Compound, Space group, Case, Method, Remark, ΔE_sub [eV]
HfZr4CN4, I4mm, "O substituting for N (site 2 of 4), 1 in 20", SevenNet-0 (machine-learned potential), -, -1.5
Al4IrCaSi2, "P4/mmm, #123", "silicon-site nickel, 1/8 substitution", PET-OMat-S (machine-learned potential), -, -0.5
Sr2TeI2, P-3m1, "Sb substituting for Te, 1 in 7", DFT-LDA, doubtful: it includes the strain energy of another functional's geometry, 2.6
Ga4Al2PAs5, R3, "Bi substituting for As (site 2 of 3), 1 in 20", r2SCAN+D4, -, 1.4
TaPO5, "P4/nmm, #129", "phosphorus-site germanium, 1/8 substitution", GGA-PBEsol, -, 4.8
Sn2NbZrS8, "Pm, #6", "tin-site indium (site 2 of 2), 1/8 substitution", r²SCAN, doubtful: it includes the strain energy of another functional's geometry, -0.4
SnIr6Sc5, "C2/m, #12", "scandium-site niobium (site 2 of 3), 1/10 substitution", MACE-MPA-0 (machine-learned potential), -, 1.6
Na3Fr2I5, "C2/m, #12", "sodium-site silver (6-fold site), 1/9 substitution", PET-MAD-S 1.6+D3(BJ) (machine-learned potential), -, 2.8
Ga4Ir2Sc, "R-3m, #166", "gallium-site zinc (10-fold site), 1/16 substitution", PET-OMAD-S (machine-learned potential), -, 0.5
InCu8Mg3, "Cm, #8", "copper-site lithium (site 1 of 4), 1/24 substitution", PET-OMat-S (machine-learned potential), -, -0.1
Hf3Si2, "P4/mbm, #127", "hafnium-site cadmium (6-fold site), 1/18 substitution", PET-OMat-S (machine-learned potential), -, 3.0
Hg2Cd3S3Se2, "C2, #5", "mercury-site thallium, 1/6 substitution", r²SCAN, -, 0.4
Tl2LaRbI6, "R3, #146", "thallium-site cadmium (site 1 of 2), 1/6 substitution", r²SCAN, -, 1.4
Mg5IrPd4, P4/mmm, "Cu substituting for Ir, 1 in 4", PET-OMat-S (machine-learned potential), -, 0.3
D022 Al3V, "I4/mmm, #139", "aluminum-site beryllium (site 2 of 2), 1/27 substitution", r2SCAN+SOC, -, 0.6
tetradymite-type Bi2Te2Se, R-3m, "Re substituting for Bi, 1 in 14", MACE-MPA-0 (machine-learned potential), doubtful: it includes the strain energy of another functional's geometry, 1.9
Nb5As4, "I4/m, #87", "niobium-site vanadium (12-fold site), 1/15 substitution", r²SCAN, -, 0.3
La6Ge3I5, "P-1, #2", "iodine-site selenium (site 2 of 3), 1/10 substitution", r²SCAN, -, 0.0
Ni5Pt2Co2Mn3, "Pm, #6", "platinum-site silver (next to 4 Co, 4 Mn, 2 Ni and 2 Pt), 1/4 substitution", GAM, doubtful: it includes the strain energy of another functional's geometry, 1.3
Sn2Ta, "P3212, #153", "tin-site lead, 1/18 substitution", r²SCAN, -, 0.8
A15 PtNb3, "Pm-3n, #223", "niobium-site yttrium, 1/24 substitution", SCAN+rVV10, doubtful: it includes the strain energy of another functional's geometry, 0.8
Rh2NiS4, "I41/amd, #141", "sulfur-site arsenic, 1/16 substitution", r2SCAN+rVV10, doubtful: it includes the strain energy of another functional's geometry, 0.8
BaMg2AgGe, I4mm, "Zn substituting for Ge, 1 in 5", DFT-LDA, doubtful: it includes the strain energy of another functional's geometry, 1.5
Al2Cu2Se3Te, "C2, #5", "selenium-site bromine (site 2 of 2), 1/12 substitution", HSE, -, 2.1